Relaxed structures from a DFT study of the step SiH3(NiPr2) → SiH3* + NiPr2* on bare Mo(110)

They can include metastable forms, forms that only their symmetry keeps from distorting, and reference structures, such as a clean host or a free molecule. Many lattices were held, and may come from another functional. Learned potentials proposed many of the starting structures, and made any amorphous part.

A slab (6 C, 17 H, 64 Mo, 1 N and 1 Si atoms), relaxed in r2SCAN+rVV10 with the first 32 atoms held:
89
Lattice="10.8912 0 0 -3.6304 10.2683 0 0 0 21" pbc="T T F"
Mo 0.908 1.284 4.75
Mo 3.63 1.284 4.75
Mo 6.353 1.284 4.75
Mo 9.076 1.284 4.75
Mo 0 3.851 4.75
Mo 2.723 3.851 4.75
Mo 5.446 3.851 4.75
Mo 8.168 3.851 4.75
Mo -0.908 6.418 4.75
Mo 1.815 6.418 4.75
Mo 4.538 6.418 4.75
Mo 7.261 6.418 4.75
Mo -1.815 8.985 4.75
Mo 0.908 8.985 4.75
Mo 3.63 8.985 4.75
Mo 6.353 8.985 4.75
Mo 0 0 6.973
Mo 2.723 0 6.973
Mo 5.446 0 6.973
Mo 8.168 0 6.973
Mo -0.908 2.567 6.973
Mo 1.815 2.567 6.973
Mo 4.538 2.567 6.973
Mo 7.261 2.567 6.973
Mo -1.815 5.134 6.973
Mo 0.908 5.134 6.973
Mo 3.63 5.134 6.973
Mo 6.353 5.134 6.973
Mo -2.723 7.701 6.973
Mo 0 7.701 6.973
Mo 2.723 7.701 6.973
Mo 5.446 7.701 6.973
Mo 0.911 1.276 9.201
Mo 3.64 1.274 9.2
Mo 6.353 1.306 9.183
Mo 9.078 1.278 9.209
Mo 2.741 3.845 9.206
Mo 8.168 3.85 9.2
Mo 0.01 3.85 9.196
Mo 5.427 3.86 9.217
Mo -0.917 6.396 9.176
Mo 1.827 6.418 9.215
Mo 4.535 6.432 9.186
Mo 7.261 6.425 9.206
Mo -1.82 8.971 9.213
Mo 0.894 8.995 9.175
Mo 3.62 8.985 9.211
Mo 6.349 8.989 9.2
Mo 1.791 2.553 11.297
Mo 7.284 2.561 11.314
Mo 9.969 2.567 11.321
Mo -1.804 5.121 11.31
Mo 0.894 5.134 11.323
Mo 6.384 5.151 11.287
Mo 2.784 7.65 11.329
Mo 5.423 7.72 11.325
Mo 8.157 7.728 11.319
Mo 7.254 10.249 11.343
Mo 4.55 10.261 11.334
Mo 2.673 0.008 11.393
Mo 5.447 0.027 11.365
Mo 4.574 2.625 11.416
Mo 3.595 5.095 11.419
Mo 0.007 7.684 11.372
N 4.072 3.865 13.219
H 0.4 7.544 13.173
H 2.081 9.973 13.168
H 2.296 2.765 13.316
H 5.864 4.938 13.293
Si 0.52 9.259 13.25
H 1.803 5.25 13.773
H 6.318 2.48 13.858
C 2.91 3.386 14.022
C 5.23 4.362 14.018
C 1.954 4.465 14.531
C 6.17 3.296 14.581
H 4.265 6.204 14.639
H 0.545 9.246 14.739
H 3.908 1.604 14.757
H 7.143 3.748 14.792
H 0.984 4.015 14.758
C 3.238 2.384 15.124
C 4.899 5.421 15.064
H 2.322 4.957 15.433
H 5.83 5.883 15.402
H 2.31 1.909 15.454
H 5.794 2.851 15.504
H 4.407 4.992 15.939
H 3.691 2.867 15.993

A slab (6 C, 17 H, 64 Mo, 1 N and 1 Si atoms), relaxed in rev-vdW-DF2 with the first 32 atoms held:
89
Lattice="10.8912 0 0 -3.6304 10.2683 0 0 0 21" pbc="T T F"
Mo 0.908 1.284 4.75
Mo 3.63 1.284 4.75
Mo 6.353 1.284 4.75
Mo 9.076 1.284 4.75
Mo 0 3.851 4.75
Mo 2.723 3.851 4.75
Mo 5.446 3.851 4.75
Mo 8.168 3.851 4.75
Mo -0.908 6.418 4.75
Mo 1.815 6.418 4.75
Mo 4.538 6.418 4.75
Mo 7.261 6.418 4.75
Mo -1.815 8.985 4.75
Mo 0.908 8.985 4.75
Mo 3.63 8.985 4.75
Mo 6.353 8.985 4.75
Mo 0 0 6.973
Mo 2.723 0 6.973
Mo 5.446 0 6.973
Mo 8.168 0 6.973
Mo -0.908 2.567 6.973
Mo 1.815 2.567 6.973
Mo 4.538 2.567 6.973
Mo 7.261 2.567 6.973
Mo -1.815 5.134 6.973
Mo 0.908 5.134 6.973
Mo 3.63 5.134 6.973
Mo 6.353 5.134 6.973
Mo -2.723 7.701 6.973
Mo 0 7.701 6.973
Mo 2.723 7.701 6.973
Mo 5.446 7.701 6.973
Mo 0.911 1.276 9.195
Mo 3.641 1.274 9.197
Mo 6.351 1.305 9.179
Mo 9.078 1.278 9.204
Mo 0.008 3.85 9.192
Mo 2.742 3.844 9.202
Mo 8.169 3.85 9.195
Mo 5.426 3.86 9.214
Mo -0.916 6.398 9.171
Mo 1.827 6.417 9.211
Mo 4.535 6.431 9.183
Mo 7.262 6.425 9.201
Mo -1.819 8.972 9.208
Mo 0.895 8.995 9.172
Mo 3.619 8.986 9.208
Mo 6.35 8.989 9.195
Mo 1.792 2.552 11.29
Mo 7.282 2.561 11.308
Mo 9.968 2.566 11.316
Mo -1.803 5.122 11.306
Mo 0.895 5.133 11.314
Mo 6.381 5.153 11.279
Mo 2.784 7.649 11.321
Mo 5.426 7.718 11.321
Mo 8.159 7.724 11.315
Mo 7.254 10.249 11.339
Mo 4.549 10.263 11.327
Mo 2.666 0.015 11.38
Mo 5.447 0.027 11.362
Mo 4.578 2.624 11.414
Mo 3.591 5.095 11.417
Mo 0.007 7.683 11.365
N 4.075 3.867 13.221
H 0.382 7.548 13.179
H 2.077 9.967 13.174
H 2.288 2.765 13.313
H 5.879 4.943 13.286
Si 0.496 9.271 13.258
H 6.339 2.483 13.847
H 1.788 5.253 13.765
C 2.908 3.389 14.028
C 5.239 4.368 14.021
C 1.951 4.472 14.538
C 6.18 3.297 14.584
H 4.278 6.229 14.632
H 3.905 1.591 14.762
H 7.159 3.753 14.807
H 0.975 4.017 14.779
H 0.515 9.262 14.759
C 3.234 2.38 15.132
C 4.912 5.438 15.065
H 2.326 4.979 15.439
H 5.853 5.902 15.402
H 2.297 1.903 15.464
H 5.798 2.838 15.508
H 3.691 2.862 16.01
H 4.414 5.015 15.951

A slab (6 C, 17 H, 64 Mo, 1 N and 1 Si atoms), relaxed in PBEsol with the first 32 atoms held:
89
Lattice="10.8912 0 0 -3.6304 10.2683 0 0 0 21" pbc="T T F"
Mo 0.908 1.284 4.75
Mo 3.63 1.284 4.75
Mo 6.353 1.284 4.75
Mo 9.076 1.284 4.75
Mo 0 3.851 4.75
Mo 2.723 3.851 4.75
Mo 5.446 3.851 4.75
Mo 8.168 3.851 4.75
Mo -0.908 6.418 4.75
Mo 1.815 6.418 4.75
Mo 4.538 6.418 4.75
Mo 7.261 6.418 4.75
Mo -1.815 8.985 4.75
Mo 0.908 8.985 4.75
Mo 3.63 8.985 4.75
Mo 6.353 8.985 4.75
Mo 0 0 6.973
Mo 2.723 0 6.973
Mo 5.446 0 6.973
Mo 8.168 0 6.973
Mo -0.908 2.567 6.973
Mo 1.815 2.567 6.973
Mo 4.538 2.567 6.973
Mo 7.261 2.567 6.973
Mo -1.815 5.134 6.973
Mo 0.908 5.134 6.973
Mo 3.63 5.134 6.973
Mo 6.353 5.134 6.973
Mo -2.723 7.701 6.973
Mo 0 7.701 6.973
Mo 2.723 7.701 6.973
Mo 5.446 7.701 6.973
Mo -0.917 6.393 9.147
Mo 0.895 8.995 9.138
Mo 0.912 1.274 9.172
Mo 3.638 1.274 9.173
Mo 6.354 1.309 9.152
Mo 9.077 1.278 9.182
Mo 0.01 3.848 9.171
Mo 2.74 3.845 9.178
Mo 5.426 3.86 9.188
Mo 8.168 3.851 9.174
Mo 1.828 6.418 9.189
Mo 4.534 6.433 9.161
Mo 7.261 6.427 9.177
Mo -1.819 8.972 9.185
Mo 3.619 8.985 9.183
Mo 6.349 8.99 9.172
Mo 1.794 2.551 11.242
Mo 6.38 5.154 11.229
Mo 2.672 0.01 11.331
Mo 5.45 0.03 11.299
Mo 7.281 2.564 11.261
Mo 9.97 2.564 11.261
Mo -1.803 5.122 11.25
Mo 0.896 5.131 11.273
Mo 0.004 7.681 11.307
Mo 2.776 7.653 11.274
Mo 5.423 7.721 11.266
Mo 8.156 7.724 11.262
Mo 7.256 10.248 11.284
Mo 4.55 10.263 11.275
Mo 4.578 2.628 11.354
Mo 3.589 5.094 11.359
N 4.075 3.862 13.135
H 0.388 7.486 13.089
H 2.153 9.972 13.074
H 2.306 2.726 13.229
H 5.857 4.974 13.209
Si 0.557 9.236 13.164
H 1.782 5.221 13.616
H 6.359 2.5 13.668
C 2.915 3.383 13.937
C 5.233 4.352 13.932
C 6.186 3.281 14.447
C 1.951 4.459 14.417
H 4.279 6.192 14.593
H 3.884 1.579 14.678
H 7.158 3.737 14.702
H 0.979 4.007 14.676
H 0.62 9.2 14.666
C 3.244 2.397 15.05
C 4.902 5.38 15.006
H 5.801 2.761 15.339
H 2.329 5.006 15.296
H 2.305 1.952 15.421
H 5.841 5.824 15.378
H 3.74 2.886 15.905
H 4.386 4.928 15.87
